DFT results

When Ba2CuInS4 (Pna2_1) is calculated with DFT (r2SCAN), the formation energy is -1.54 eV per atom.
When MnO (manganous oxide) (P6_3/mmc) is calculated with r²SCAN+U, the formation energy is -1.93 eV per atom. In experiments on MnO (cubic, Fm-3m), the formation enthalpy is -385.1 kJ/mol (298 K).
We ran DFT (r2SCAN) on SrAl3B (P4mm) and found that its formation energy is -0.30 eV per atom.
When HgAlSiSb3 (C222_1) is calculated with r²SCAN+rVV10, the formation energy is 0.01 eV per atom.
When LiGd4H3Cl8 (Pm) is calculated with DFT (r2SCAN), the formation energy is -1.98 eV per atom.
We ran r²SCAN+U on CoFe3In4O12 (P2_1/m) and found that its formation energy is -1.73 eV per atom.
When ScOsO4 (P-421m) is calculated with DFT (r2SCAN), the formation energy is -2.26 eV per atom.
When PbS (lead monosulfide) (P6_3/mmc) is calculated with r²SCAN+rVV10, the formation energy is -0.60 eV per atom. In experiments on PbS (Fm-3m), the formation enthalpy is -100.4 kJ/mol (298 K).
When WOs7 (P-6m2) is calculated with DFT (r2SCAN), the formation energy is -0.04 eV per atom.
We ran DFT (r2SCAN) on Al3C2N (P63/mmc) and found that its formation energy is -0.57 eV per atom.
We ran r²SCAN+rVV10 on GaSnNO4 (Pmn2_1) and found that its formation energy is -1.59 eV per atom.
When Ag3InHfO5 (Cc) is calculated with DFT (r2SCAN), the formation energy is -1.65 eV per atom.
We ran DFT (r2SCAN) on CuSc2TaN4 (Pbca) and found that its formation energy is -1.48 eV per atom.
When Pt2Au2IrO5 (P4_2/mmc) is calculated with DFT (r2SCAN), the formation energy is -0.19 eV per atom.
When La2Tc2O7 (Fd-3m) is calculated with DFT (r2SCAN), the formation energy is -2.68 eV per atom.
When Ba3HfO5 (P4/nmm) is calculated with DFT (r2SCAN), the formation energy is -3.26 eV per atom.
We ran r²SCAN+rVV10 on LaYHfSe5 (P21/m) and found that its formation energy is -1.92 eV per atom.
We ran DFT (PBEsol) on In2B (P-1) and found that its formation energy is 0.09 eV per atom.
When SrNbWO6 (P2_1/c) is calculated with DFT (r2SCAN), the formation energy is -2.83 eV per atom.
When CuFeHf2O6 (R3) is calculated with r²SCAN+U, the formation energy is -2.73 eV per atom.
When NaEuNb2O6 (Fm-3m) is calculated with DFT (r2SCAN), the formation energy is -2.92 eV per atom.
We ran hybrid DFT (HSE06) on MgNiBO4 (Pnma) and found that its formation energy is -2.17 eV per atom.
We ran r²SCAN+U on CrTiO4 (I4_1md) and found that its formation energy is -2.64 eV per atom.
When Hf2MoO7 (P21) is calculated with r²SCAN+rVV10, the formation energy is -3.11 eV per atom.